Calculations on Mo1 Re1 Se4 [No. 187] with r2SCAN+rVV10 yield a volume of 20.7 Å³/atom.
Calculations on Ga1 N1 Sn2 [No. 194] with PET-OMAD-S (machine-learned potential) yield a volume of 18.7 Å³/atom.
With DFT-PBE, we obtain for Ca1 O6 Pb2 Sr1 [No. 123] a volume of 15.5 Å³/atom.
With PW91, we obtain for Hf1 Mo4 N6 Zr1 [No. 12] a volume of 11.1 Å³/atom.